Simulation summary

Crystal, Symmetry, Case, Theory, Result
tetragonal RuRh8, "I4/mmm, tetragonal", -, PET-OMAD-S (machine-learned potential), lowest optical phonon at the zone centre (negative if imaginary) 148.9 cm⁻¹
orthorhombic Fe6Co5Ni, "Immm, orthorhombic", -, DFT (PBEsol), lowest optical phonon at the zone centre (negative if imaginary) 52.02 cm⁻¹
monoclinic SnGe5Te6, "P2/m, monoclinic", -, PET-OMat-S (machine-learned potential), lowest optical phonon at the zone centre (negative if imaginary) -92.49 cm⁻¹
La2AgP2O, C2/m, -, SevenNet-0 (machine-learned potential), lowest optical phonon at the zone centre (negative if imaginary) 57.04 cm⁻¹
orthorhombic La3Pb7, "Cmmm, orthorhombic", -, DFT (PBEsol), lowest optical phonon at the zone centre (negative if imaginary) 30.02 cm⁻¹
cubic KBaBi, "F-43m, cubic", -, SOGGA, lowest optical phonon at the zone centre (negative if imaginary) 80.11 cm⁻¹; birefringence (extraordinary less ordinary index) 0.000
triclinic C17H10N5O8Se4, "P-1, triclinic", -, r2SCAN+D3(BJ), lowest optical phonon at the zone centre (negative if imaginary) 22.39 cm⁻¹
LiB, P63/mmc, on the lattice of RhB, MACE-MPA-0 (machine-learned potential), lowest optical phonon at the zone centre (negative if imaginary) -689.1 cm⁻¹
Li2ScInS4, P2221, -, MACE-MPA-0 (machine-learned potential), lowest optical phonon at the zone centre (negative if imaginary) 67.21 cm⁻¹
LiCu2SbSe4, I-42m, -, MACE-MPA-0 (machine-learned potential), lowest optical phonon at the zone centre (negative if imaginary) 55.91 cm⁻¹
rhombohedral MgZnO2, "R-3m, rhombohedral", -, DFT (PBEsol), lowest optical phonon at the zone centre (negative if imaginary) 164.4 cm⁻¹; mean electronic relative permittivity 4.030; long-wavelength refractive index (mean over directions) 2.008; birefringence (extraordinary less ordinary index) -0.018
tetragonal Cr4FeAl5, "P4/mmm, tetragonal", -, MACE-MPA-0 (machine-learned potential), lowest optical phonon at the zone centre (negative if imaginary) 98.67 cm⁻¹